Computed values

formula; space group; case; functional; remark; σ_true (tension, ε = 5%) [GPa]; σ_true (tension, ε = 7.5%) [GPa]; σ_true (tension, ε = 10%) [GPa]; σ_true (tension, ε = 12.5%) [GPa]; σ_true (tension, ε = 15%) [GPa]; σ_true (tension, ε = 17.5%) [GPa]
Ru; Fm-3m, no. 225; [111] tensile deformation with full transverse and shear relaxation; DFT (r2SCAN); past the first instability in r2SCAN; 26.0; 35.6; 42.8; 47.7; 50.7; 51.9